| Compound | Symmetry | Method | Remark | Result |
|---|---|---|---|---|
| C₅H₈N₄O₄ | Cc, No. 9 | HSE06 | - | calculated lowest direct bandgap 4.92 eV; bandgap calculated with spin–orbit coupling (SOC) 4.92 eV |
| CaF₅Sb | Cc, No. 9 | r2SCAN + spin-orbit coupling | - | VB spin splitting 1 meV; conduction-band spin splitting 13 meV; conduction-band spin-splitting constant α 0.23 eV Å |
| C₆H₅O₃PSn | Cc, No. 9 | r2SCAN+rVV10 | - | formation enthalpy -0.61 eV atom⁻¹ |
| PdS₆Zr₃ | R-3, No. 148 | r2SCAN | - | ρλ figure of merit along the worst transport axis 182 ×10⁻¹⁶ Ω m² |
| Sr3CaSb2 | Immm | r2SCAN+rVV10 | - | average Bader charge of Sr 1.28 e; average Bader charge of Ca 1.16 e; average Bader charge of Sb -2.13 e |
| MnNa₂S₆Sb₂ | C2/m, No. 12 | r2SCAN | - | μ_0M_s 0.16 T; spin polarization P at the Fermi energy 27 % |
| Ti4Ir7Sn6 | Im-3m | r2SCAN | - | total spin moment (SOC included) 0.97 μB per formula unit |
| CGaLaY₂ | P4/mmm, No. 123 | r2SCAN | - | density of electronic states at εF 0.27 per eV per atom |
| AsCr₆Ga | R-3, No. 148 | r2SCAN | - | average Bader charge of Cr 0.34 e; average Bader charge of Ga -0.76 e; average Bader charge of As -1.29 e |
| CuLaPd | P-6m2, No. 187 | r2SCAN | - | average Bader charge of La 1.54 e; average Bader charge of Pd -1.07 e; average Bader charge of Cu -0.47 e |
| Ga₂O₆SnSr | R-3, No. 148 | r2SCAN | - | calculated lowest direct bandgap 4.02 eV; bandgap calculated with spin–orbit coupling (SOC) 3.86 eV |
| Sc2ZrCo4Ge4 | Immm | r2SCAN | - | cell volume per atom 15.1 Å³ per atom |
| Ac₂NpO₈U | P-1, No. 2 | r2SCAN | - | total magnetic moment per atom 0.25 Bohr magnetons per atom |
| CaScCo4 | F-43m | r2SCAN | - | imaginary part of the interband dielectric function at 0.5 eV 27; imaginary part of the interband dielectric function at 0.75 eV 41; imaginary part of the interband dielectric function at 1 eV 63; imaginary part of the interband dielectric function at 1.25 eV 48; imaginary part of the interband dielectric function at 1.5 eV 28; imaginary part of the interband dielectric function at 2 eV 24 |
| Ag₂ErTe₄Tm | Cmm2, No. 35 | HSE06 | 4f levels left out | calculated energy band gap 1.41 eV |
| NiPtCl6 | P-31c | r2SCAN+U+rVV10 | - | formation enthalpy -0.79 eV atom⁻¹ |